Ti4NO (space group P2/m)
functional: PBEsol
mean distance from the N site to its 6 nearest neighbours: 2.071 Å